{"formula": "BiVS2", "sg": "P-1", "xc": "r²SCAN", "second-order elastic constant C11 [GPa]": 110, "second-order elastic constant C12 [GPa]": 37.8, "second-order elastic constant C13 [GPa]": 27.7, "second-order elastic constant C22 [GPa]": 92.0, "second-order elastic constant C23 [GPa]": 43.2, "second-order elastic constant C33 [GPa]": 202}